Simulation summary

r²SCAN+rVV10 gives B-substituted wurtzite AlN (12.5% cation-site substitution) (stress-free, Al42B6N48 SQS supercell, one configuration) a longitudinal sound speed along c at open circuit of 11.31 km/s.
transition-state theory on rev-vdW-DF2//r²SCAN+rVV10 predicts that tricarbonyl(trimethylenemethane)ruthenium adsorbed on a full inhibitor layer of iodoethane (bound by EtI → C2H4* + I* + ½ H2; 2.5 per nm²), less one molecule per cell, on clean Ru(0001) (1.57 nm² surface unit cell) (remark: not checked against measurements; the inhibitors move aside, over an unknown barrier; with estimated vibrations) has a Arrhenius activation energy of molecular desorption (250 °C) of 2.92 eV, a log10 of the rate constant of molecular desorption in s⁻¹ (150 °C) of -16.6, a log10 of the rate constant of molecular desorption in s⁻¹ (250 °C) of -9.9 and a log10 of the rate constant of molecular desorption in s⁻¹ (350 °C) of -5.4.
a collision-limit estimate on CCSD(T)//PBE0-D3(BJ) gives the gas-phase reaction ZnCl(OtBu) → ZnCl + OtBu (remark: not checked against measurements) a log10 of an upper bound on the high-pressure rate constant in s⁻¹ (200 °C) of -23.4, a log10 of an upper bound on the high-pressure rate constant in s⁻¹ (300 °C) of -16.1 and a log10 of an upper bound on the high-pressure rate constant in s⁻¹ (400 °C) of -10.9.
r²SCAN ΔSCF on r²SCAN+rVV10 geometries predicts that a C atom (in C8H23HfN4; bonded to 3 H and C; one of 2 alike) of the adsorbed product of the step O-Hf(NEtMe)3* + Me2NNH2 → O-Hf(NEtMe)2(NHNMe2)* + HNEtMe (earlier: Hf(NEtMe)4 binds at O-H and loses NEtMe as HNEtMe) on α-cristobalite SiO2(101) slab with single (Q3) silanols at a coverage of 4.9 nm⁻² (adsorption density 0.61 nm⁻²) (remark: its lab check passed, but had no case like this; the product may have lower forms) has a core-level C 1s binding energy (from the vacuum level of the adsorbate-free surface, calibrated to one measured line) of 289.67 eV.
r²SCAN+rVV10 gives a surface Ta atom (bonded to 5 N, and to O of the adsorbate; 0.7 Å below the adsorbate-free surface's top heavy atom; one of 2 alike) beside intact adsorbed acetylacetone (enol) on structurally distorted (100)-oriented cubic TaN with a bare surface (adsorption density 0.65 nm⁻²) (remark: the thin slab distorts; the surface is metastable, as it has a lower form; at best metastable, as a reacted form is lower) a shortest bond length Ta-N of 2.18 Å, a longest bond length Ta-N of 2.23 Å and a bond length Ta-O (to the adsorbate) of 2.23 Å.
r²SCAN predicts that an O atom (bonded to 3 In and 1 Zn; 3.84 Å from the defect) at an O vacancy (charge 0; the missing O was bonded to 2 In and 1 Ga; nearest metals Ga at 1.2 Å, In at 1.8 Å, In at 2.6 Å, Ga at 3.3 Å and Zn at 3.6 Å) in low-density non-crystalline InGaZnO4 (mass density 5.53 g/cm³) (remark: such values missed their lab check; a learned potential made the glass) has a quadrupole coupling C_Q of ¹⁷O of 2.47 MHz and a field-gradient asymmetry η of 0.10.
r²SCAN gives N on O's site near the interface of amorphous SiO2 on amorphous InGaZnO4 (model 2) (3.5 Å into the amorphous InGaZnO4 from interface 1) (remark: one site in one model; shallow levels aren't counted) a stable charge with the Fermi level at the VBM of amorphous InGaZnO4 of 1 e and a stable charge with the Fermi level at the CBM of amorphous InGaZnO4 of -1 e.
r²SCAN gives the H(i)–F(i) complex in zinc-blende SiGe (space group F-43m, No. 216) (ordered alloy, ground-state structure in each charge state) (remark: not checked against measurements) a lowest principal value of the elastic dipole (positive if it expands the crystal) (charge 0) of 8.3 eV, a middle principal value of the elastic dipole (positive if it expands the crystal) (charge 0) of 8.3 eV and a highest principal value of the elastic dipole (positive if it expands the crystal) (charge 0) of 11.0 eV.
r²SCAN gives an O vacancy with added F near the interface of amorphous Al2O3 on bixbyite In2O3(001) (5.2 Å into the amorphous Al2O3 from interface 1) (remark: one site in one model; a nearby site is lower; a lower state of another sort isn't counted; a lower structure may be missing; includes a wider rearrangement of the stack; not checked against measurements) a passivation reaction energy (negative if exothermic) exchanging atoms with F2 molecules (Fermi level at mid-gap of bixbyite In2O3) of -6.21 eV and a passivation reaction energy (negative if exothermic) from HF, releasing 1/2 H2 (Fermi level at mid-gap of bixbyite In2O3) of -3.40 eV.
PBE0-D3(BJ)/SMD//B3LYP-D4 with 12 explicit outer waters predicts that the reaction [Ce(C6H5O2)(H2O)7]²⁺ ⇌ [Ce(C6H4O2)(H2O)6]⁺ + H2O + H⁺ in aqueous solution (ligand, in any protonation state: catecholate) (remark: the same calculation in ωB97M-V/SMD missed its lab check; the method's mean absolute error on like measurements is 2.2 log units) has a pKa at 25 °C of 3.3.
r²SCAN gives the Si(Hf)–Al(Hf) complex in polar orthorhombic HfO2 (space group Pca2_1, No. 29) (charge -3, C1 symmetry, local vibrational mode: the 2nd highest of 2) (remark: its lab check passed, but had no case like this; may lie within the host's longitudinal optical band) a harmonic wavenumber of 819 cm-1 and a harmonic wavenumber (³⁰Si in place of ²⁸Si at the defect's Si) of 815 cm-1.
r²SCAN ΔSCF predicts that the V(N)–Al(Si) complex in β-Si3N4 (charge 0, on the N site with 3 Si at 1.73 Å, atom: Al with 3 N at 1.81 Å, part of the defect) (remark: such values missed their lab check, which had only other elements) has a core-level Al 2p binding-energy shift (relative to Al on Si's site at charge -1) of 1.27 eV, an initial-state part of the Al 2p shift (relative to Al on Si's site at charge -1) of 1.56 eV and a final-state (screening) part of the Al 2p shift (relative to Al on Si's site at charge -1) of -0.29 eV.